{"formula": "CsCl-type LaTl", "xc": "r2SCAN+rVV10", "total magnetic moment per atom [μ_B/atom]": 0.00}
{"formula": "Ca₅Ni₃", "sg": "I4/mcm", "xc": "r2SCAN", "total magnetic moment per atom [μ_B/atom]": 0.00}
{"formula": "Y₁₁Al₂₀MoO₄₈", "sg": "F222", "xc": "r2SCAN0", "remark": "the magnetic order is undecided", "total magnetic moment per atom [μ_B/atom]": 0.01}
{"formula": "Ag₃SbS₄", "sg": "I4̄2m", "xc": "r2SCAN", "total magnetic moment per atom [μ_B/atom]": 0.00}
{"formula": "Zr₅InBi₃", "sg": "P6₃/mcm", "xc": "r2SCAN", "total magnetic moment per atom [μ_B/atom]": 0.00}
{"formula": "thiogallate-type CdAl₂S₄", "xc": "r2SCAN", "total magnetic moment per atom [μ_B/atom]": 0.00}
{"formula": "Zr₆ZnN", "sg": "R3̄", "xc": "r2SCAN", "remark": "the magnetic order is undecided", "total magnetic moment per atom [μ_B/atom]": 0.15}
{"formula": "SbS", "sg": "P3̄m1", "xc": "r2SCAN+D4", "total magnetic moment per atom [μ_B/atom]": 0.00}